[PBEsol ΔSCF on r2SCAN+rVV10 geometries] α-cristobalite SiO2(101) surface with 4.9 single silanol groups per nm², Cl atom (in Cl4Ta; bonded to Ta) of the adsorbed product of the step O-H* + TaCl5 → O-TaCl4* + HCl, adsorbate coverage of 0.61 per nm² (remark: not checked against measurements; the product may have lower forms): Cl 2p3/2 chemical shift referenced to gas-phase TaCl5, mean of 5 Cl bonded to Ta = -0.63 eV
[PBEsol ΔSCF on r2SCAN+rVV10 geometries] bare monoclinic HfO2(001), Cl atom (bonded to Si; one of 2 alike) of intact adsorbed SiCl4, coverage 0.95 per nm² (remark: not checked against measurements; the surface is metastable, as it has a lower form; at best metastable, as a reacted form is lower): EB(Cl 2p3/2) − EB(Cl 2p3/2, Cl bonded to Si in SiCl4 gas) = -3.43 eV